Simulation summary

At the TM level, TaNi<sub>2</sub>Si<sub>2</sub> (I4/mmm, No. 139) shows a cell volume per atom of 12.6 Å3/atom. At the r²SCAN level, SrAsP2 (P-1) shows a cell volume per atom of 23.7 Å3/atom. At the r²SCAN level, Mg2SnSiN4 (I-42m) (at 4.5 GPa) shows a cell volume per atom of 11.7 Å3/atom. According to PBEsol, SrTi3O7 (P21/m) (+1% uniaxial strain along [100]) has a cell volume per atom of 12.1 Å3/atom.